Computed values

Q: What does r2SCAN give for Ag5Au5Ga2Al33N35 in #156?
A: The calculated band-gap energy is 0.00 eV.

Q: What does HSE06 give for ZrSnO4 in P2/c?
A: The average volume per atom is 12.1 Å3/atom.

Task: estimate the r2SCAN result for ilmenite-type TiSnO3 in #148.
Answer: average volume per atom 16.1 Å3/atom

Q: What does r2SCAN give for La2IrO6 in #14?
A: The incompressibility is 81 GPa.

Task: estimate the r2SCAN result for tantalum monoboride in #141.
Answer: ρ 14.18 g cm⁻³, formation energy ΔE_cp relative to the most competing phases 22 meV atom⁻¹, cohesive energy of the solid 7.94 eV per atom and DOS(E_F) 0.22 per eV per atom
As measured, TaB (orthorhombic, Cmcm) has a density of 14.29 g/cm³ (theoretical density).

Task: estimate the HSE06 result for LaRh3O6 in #12 (temperature: 300).
Answer: κ_L along the highest-κ_L direction (BTE, HSE06, 300 K) 36.29 W/m·K, orientation-averaged phonon thermal conductivity at room temperature excluding phonon-isotope scattering (BTE with the HSE06 hybrid functional) 23.06 W/m·K, four-phonon scattering rate normalized to the total rate for heat-carrying phonons at room temperature (BTE at the HSE06 level) 4.3 %, phonon mean free path at 50% cumulative lattice thermal conductivity at room temperature (BTE, HSE06) 31.8 nm, lattice thermal conductivity along the a axis at room temperature from the Boltzmann transport equation with HSE06 36.28 W/m·K and lattice thermal conductivity along the b axis at room temperature from the Boltzmann transport equation with HSE06 25.12 W/m·K

Task: estimate the HSE06 result for CdAlSbTe in #160 (spin-paired calculation).
Answer: calculated minimum direct band gap 1.62 eV and ρ 5.03 g cm⁻³

Task: estimate the Boltzmann equation in r2SCAN+U result for Li3Cu3Mg15Ni16TaO38 in #146 (temperature: 300).
Answer: mean fractional phonon linewidth ⟨Γ/ω⟩ at room temperature from r²SCAN+U 1.8 %